{"formula": "c-boron nitride", "case": "Ti_B, net spin 0 μB at charge +1 and 1 μB at charge 0", "xc": "DD-r²SCAN", "transition level above valence band (+1/0) [eV]": 3.58, "transition level below conduction band (+1/0) [eV]": 3.10}
{"formula": "amorphous In-Ga-Zn-O (In:Ga:Zn = 1:3:2)", "case": "O atom (bonded to 1 In, 1 Ga and 2 Zn; 2.74 Å from the defect) at interstitial H (charge -1; as H on metal; nearest metals Ga at 1.8 Å, In at 1.9 Å, Ga at 3.1 Å, Ga at 3.3 Å and Ga at 3.3 Å)", "xc": "LAK on r²SCAN geometries", "remark": "such values missed their lab check; a learned potential made the glass; usually not the lowest form at this charge; includes a lasting rearrangement of the glass", "quadrupole coupling C_Q of ¹⁷O [MHz]": -1.78}
{"formula": "CH₃C(CH₃)NCHCH* → CH₃C(CH₃)N* + C₂H₂* on Al-terminated Ni₂Al₃(10-11)", "xc": "r²SCAN+rVV10//rev-vdW-DF2", "remark": "the same calculation in rev-vdW-DF2 missed its lab check", "activation barrier from the adsorbed reactant [eV]": 0.84}
{"formula": "O vacancy near the interface of monoclinic HfO₂(001) on amorphous SiO₂", "case": "0.8 Å into the monoclinic HfO2 from interface 2, at a site bonded to 2 Hf, Fermi level at the VBM of monoclinic HfO2, against O2 molecules", "xc": "HSE06", "remark": "one site in one model; a lower state of another sort isn't counted; not checked against measurements", "formation energy (charge +2) [eV]": -1.45}
{"formula": "a-SiO₂ surface, F surface density 4.1 nm⁻²", "case": "etch step (*O)SiF3 + Cl2(g) → *OCl + SiClF3(g) (Cl2 breaking the last Si-O back bond; once the site has reacted with 2 HF), at a site where one Si atom starts bonded to F at 1.56, F at 1.57, F at 1.57, O at 1.60 Å, 1.45 nm² cell", "xc": "transition-state theory on r²SCAN+rVV10", "remark": "this method missed its lab check on barriers; a lower path may exist; one patch of a glass that a learned potential made; one site of one small amorphous model; the surface is metastable, as it has a lower form", "log10 of the rate of crossing the barrier in s⁻¹ (from the gas at 1 Torr, per free site, 25 °C)": -45.3, "log10 of the rate of crossing the barrier in s⁻¹ (from the gas at 1 Torr, per free site, 250 °C)": -25.1, "log10 of the rate of crossing the barrier in s⁻¹ (from the gas at 1 Torr, per free site, 600 °C)": -14.2, "log10 of the rate constant of crossing the barrier in s⁻¹ (from the adsorbed state, 25 °C)": -39.4, "log10 of the rate constant of crossing the barrier in s⁻¹ (from the adsorbed state, 250 °C)": -17.8, "log10 of the rate constant of crossing the barrier in s⁻¹ (from the adsorbed state, 600 °C)": -6.3}
{"formula": "amorphous In-Ga-Zn-O (In:Ga:Zn = 1:2:1)", "case": "Ga atom (bonded to 5 O; 3.01 Å from the defect) at an O vacancy with one H 2.3 Å away (charge -1; as H on metal; the missing O was bonded to 1 In, 2 Ga and 1 Zn; the metals nearest to the vacant site are Ga at 1.6 Å, In at 1.7 Å, Ga at 2.5 Å, Zn at 2.6 Å and In at 3.7 Å)", "xc": "r2SCAN", "remark": "not checked against measurements; a learned potential made the glass; metals trap two of the electrons, and in HSE06 such forms are almost never as stable as charge +1; without the cell's charged background, about 0.2 eV higher per unit of positive charge; with the core hole its sign may differ", "initial-state Ga 1s binding-energy shift (relative to its element's mean in the defect-free film) [eV]": -0.07, "initial-state Ga 1s binding-energy shift (relative to the same atom without the defect) [eV]": -0.30}
{"formula": "(0001)-oriented wurtzite Al₀.₈₆B₀.₁₄N between short-circuited tantalum-terminated TaN(111) electrodes", "case": "8 cation planes thick, ordered alloy with zigzag chains of the rarer cation, rock-salt TaN strained to fit the film, single domain", "xc": "HSE06 band edges on the r²SCAN+rVV10 line-up", "remark": "this method missed its lab check; an interface reacted", "electron barrier (interface that the polarization points away from) [eV]": 2.30, "electron barrier (interface that the polarization points toward) [eV]": 2.39, "hole barrier (interface that the polarization points away from) [eV]": 3.58, "hole barrier (interface that the polarization points toward) [eV]": 3.49}
{"formula": "a Ga vacancy near the interface of pseudomorphic Al0.5Ga0.5N on GaN(0001)", "case": "1.6 Å into the GaN from interface 2, the N face, (000-1), of GaN against Al0.5Ga0.5N, at a site bonded to 4 N", "xc": "HSE06", "remark": "one site in one model; the defect moves or rebonds away from this site; this method missed its lab check", "isotropic N-14 hyperfine coupling of the atom with the most spin (charge state +2) [MHz]": 55.4}